{"compound": "a Ge dangling bond (backed by two Si and one Ge) with added F near the interface of SiO2 on relaxed Si0.5Ge0.5(001)", "system": "0.9 Å into the Si0.5Ge0.5 from interface 1", "method": "HSE", "remark": "one site in one model; shallow levels aren't counted; a lower structure may be missing", "charge state stable throughout the band gap of Si0.5Ge0.5 [e]": 0.00}
{"compound": "Si dangling bond (backed by one Ge, one O and one Si) with P in place of the Si near the interface of HfO2/SiO2 on Si0.5Ge0.5(001) strained to Si", "system": "0.4 Å into the Si0.5Ge0.5 from interface 4, the lower (001) face of Si0.5Ge0.5 against SiO2", "method": "HSE", "remark": "one site in one model; shallow levels aren't counted", "charge state stable throughout the band gap of Si0.5Ge0.5 [e]": 0.00}